| formula | system | method | remark | vertical CTL (+1 → 0) referenced to the VBM of a-Si3N4 [eV] | E_rel (q: +1 → 0, after the vertical transition) [eV] | ΔQ = (Σ mi ΔR_i²)^½ between charge states +1 and 0 [amu^½ Å] |
|---|---|---|---|---|---|---|
| O vacancy near the interface, SiO2 on Si3N4 | d = 0.4 Å from interface 1 into a-SiO2, local coordination 2 × Si | DFT-HSE06 | one site in one model; one charge is only metastable; this method missed its lab check; includes rebonding | 1.54 | 1.99 | 2.9 |